Simulation summary

formula & case & method & remark & segregation energy relative to the most stable site in bulk Ir (negative = favourable) [eV] \\
\hline
grain-boundary diffusion of O along the Σ11 (113)[1-10] symmetric tilt boundary of fcc Ir & - & RPBE & the same calculation in r2SCAN missed its lab check & -0.64 \\
interfacial diffusion of Th at the Ir(111)/TaN(0001) coincidence interface with N-terminated WC-type TaN & periodic interface cell with 16:13 surface cells, 13.9° between the lattices, TaN strain 2.7% × 2.7% & DFT (r2SCAN) & this method missed its lab check; an idealized interface & -5.76 \\
Mo transport along the coincidence interface of Ir(111) with SiO2(0001) (α-quartz, O-terminated) & periodic interface cell with 13:4 surface cells, 13.9° between the lattices, SiO2 strain -0.4% × -0.4% & RPBE & the same calculation in r2SCAN missed its lab check; an idealized interface; metastable, as the host can rebuild around the defect & -1.15 \\